Computed values

crystal; space group; system; method; result; measured
ScPd5Sn; P4/mmm; -; r2SCAN+rVV10; "density ρ 9.77 g/cm3; energy relative to competing phases 24 meV/atom; atomisation energy per atom 4.98 eV per atom; density of states at the Fermi level 0.21 per eV per atom"; -
LaRuGa₂; Pnma, orthorhombic; -; r2SCAN; "density ρ 7.92 g/cm3; energy relative to competing phases -18 meV/atom; atomisation energy per atom 4.62 eV per atom; density of states at the Fermi level 0.22 per eV per atom"; -
FeSi-type OsSi; P213; -; r2SCAN; "density ρ 13.46 g/cm3; energy relative to competing phases -2 meV/atom; atomisation energy per atom 6.77 eV per atom"; density = 13.71 g/cm³ (FeSi type)
scheelite ErVO₄; -; -; r2SCAN; "density ρ 6.80 g/cm3; energy relative to competing phases 23 meV/atom"; -
Sc₆CuAl₃; P2₁/m, monoclinic; -; r2SCAN; "density ρ 3.44 g/cm3; energy relative to competing phases 51 meV/atom; atomisation energy per atom 4.22 eV per atom; density of states at the Fermi level 0.74 per eV per atom"; -
ZnSnF₄; Pnna, orthorhombic; -; r2SCAN+rVV10; "density ρ 5.32 g/cm3; energy relative to competing phases 23 meV/atom; atomisation energy per atom 3.96 eV per atom"; -
Ho₅S₇; C2/m, monoclinic; -; r2SCAN; "density ρ 6.49 g/cm3; energy relative to competing phases 3 meV/atom; density of states at the Fermi level 0.11 per eV per atom"; -
AgBi3Ta12O36; P1; -; r2SCAN; "density ρ 8.58 g/cm3; atomisation energy per atom 6.68 eV per atom"; -
BaAlBO₄; Cm, monoclinic; -; r2SCAN; "density ρ 4.19 g/cm3; energy relative to competing phases 26 meV/atom; atomisation energy per atom 6.40 eV per atom"; -
MoSbOF₉; P2₁/c, monoclinic; -; r2SCAN+rVV10; "density ρ 3.96 g/cm3; energy relative to competing phases -8 meV/atom; atomisation energy per atom 4.18 eV per atom"; -
Ta₇Nb₈PtC₁₆; P1̄, triclinic; -; r2SCAN; "density ρ 11.08 g/cm3; energy relative to competing phases 150 meV/atom; atomisation energy per atom 7.84 eV per atom; density of states at the Fermi level 0.33 per eV per atom"; -
orthorhombic NaTaO₃; Pnma, orthorhombic; -; r2SCAN; "density ρ 7.15 g/cm3; energy relative to competing phases -56 meV/atom; atomisation energy per atom 6.41 eV per atom"; density = 7.127 g/cm³ (single crystal)
Ti₁₆H; P3̄m1, trigonal; spin-restricted; r2SCAN; "density ρ 4.58 g/cm3; atomisation energy per atom 4.56 eV per atom; density of states at the Fermi level 0.909 per eV per atom"; -
Zr₂TiSiO₈; P2, monoclinic; -; r2SCAN; "density ρ 5.02 g/cm3; energy relative to competing phases 193 meV/atom; atomisation energy per atom 6.91 eV per atom"; -
cubic Ba₂CaWO₆; -; -; r2SCAN+U; "density ρ 6.65 g/cm3; energy relative to competing phases -69 meV/atom"; -
Y2FeAl3; R-3m; -; r2SCAN; "density ρ 4.48 g/cm3; energy relative to competing phases 23 meV/atom; atomisation energy per atom 4.38 eV per atom; density of states at the Fermi level 0.65 per eV per atom"; -